Calculated properties

According to LDA, bismuth monotelluride (BiTe) (space group Fm$\bar{3}$m) (lattice fixed to that of InTe) has a calculated VBM–CBM gap of 0.0 eV.
At the revTPSS level, Sr$_2$BN$_2$Br (space group R$\bar{3}$m) shows a formation enthalpy of -1.4 eV per atom.
According to HSE06+D3(BJ), HfZrTiS₆ (space group P312) has a mean atomic volume of 20 A^3/atom.
According to rSCAN, HfRu$_2$Ga (space group P4/mmm) has an average DOS within approximately ±0.2 eV of the Fermi level of 0.513 states/eV per atom and a mean carrier speed at the Fermi energy of 4.754 10⁵ m/s.
At the r2SCAN level, CdZn$_6$S$_7$ (space group R3m) (shear strain of +1.8% between the [11$\bar{2}$0] and [0001] directions) (remark: without LO-TO splitting) shows a highest Γ-point phonon frequency of 348 cm^-1.
According to r2SCAN0, scandium dioxide (ScO$_2$) (space group C2/m) (uniaxial strain ∥ [100]: +3%) has a calculated VBM–CBM gap of 6.3 eV.
According to SevenNet-0 (machine-learned potential), Cs2TlInTe2 (space group Pm) (1 + 1 superlattice) (remark: doubtful: it relaxed to a cell whose proportions differ from the given one's by over 8%) has an incompressibility of 11 GPa.
According to HSE06, Ti4ZnInO2 (space group P-6m2) has an average DOS within approximately ±0.2 eV of the Fermi level of 0.448 states/eV per atom, a Voigt–Reuss–Hill shear modulus of 83.39 GPa, a polycrystalline Young's modulus (Hill) of 211.9 GPa, a C$_{11}$ of 259.1 GPa, a C$_{12}$ of 93.78 GPa and a C$_{13}$ of 104.2 GPa.